Simulation summary

Within r2SCAN, the (01-16) surface of layered perovskite BaLa4Ti4O15 is found to have an E_surf of 1.1 J m⁻².